Within r2SCAN on HSE06 geometries, the Sc_Hf-F_O associate in ordered Hf0.5Zr0.5O2 (Pc, no. 7) (polar orthorhombic phase, Hf and Zr in alternate (001) planes, charge -1, spin 1/2, on the O site with 2 Hf and 1 Zr at a mean 2.11 Å, about C1 symmetry, nucleus: Sc with 6 O at 2.11 to 2.34 Å and 1 F at 2.13 Å, part of the defect, 3.97 Å from the atom with the most spin) (remark: transition-metal guests' couplings missed their lab check) is found to have an a_iso(⁴⁵Sc) of 0.59 MHz and a ⁴⁵Sc dipolar hyperfine coupling constant T (A∥ = a_iso + 2T) of 0.28 MHz.
Within HSE06 hybrid DFT, the Zr_Hf-Sc_Hf associate in monoclinic hafnia (charge 0, spin 1/2, about C1 symmetry, nucleus: Sc with 7 O at 2.06 to 2.33 Å, part of the defect, 2.19 Å from the atom with the most spin) (remark: transition-metal guests' couplings missed their lab check) is found to have an a_iso(⁴⁵Sc) of -11.7 MHz and a ⁴⁵Sc dipolar hyperfine coupling constant T (A∥ = a_iso + 2T) of -0.29 MHz.
Sc on Si's site next to vanadium (V, which isn't a vacancy) on Si's site in 4H-SiC (P63mc) (4H polytype, charge +1, spin 1/2, on the quasi-cubic site of Si and the quasi-cubic site of Si, about C1 symmetry, nucleus: Sc with 5 C at 2.08 to 2.94 Å, part of the defect, 2.17 Å from the atom with the most spin) was studied in DD-PBE0 on HSE06 geometries (remark: transition-metal guests' couplings missed their lab check), where its a_iso(⁴⁵Sc) equals 46.4 MHz and its ⁴⁵Sc dipolar hyperfine coupling constant T (A∥ = a_iso + 2T) equals 28.0 MHz.
Within DD-PBE0 on HSE06 geometries, the Sc_Al-Mg_Al associate in aluminum nitride (AlN) (charge 0, spin 1/2, about Cs symmetry, nucleus: Sc with 4 N at 2.04 to 2.05 Å, part of the defect, 4.98 Å from the atom with the most spin) (remark: transition-metal guests' couplings missed their lab check) is found to have an a_iso(⁴⁵Sc) of 12.1 MHz and a ⁴⁵Sc dipolar hyperfine coupling constant T (A∥ = a_iso + 2T) of 2.44 MHz.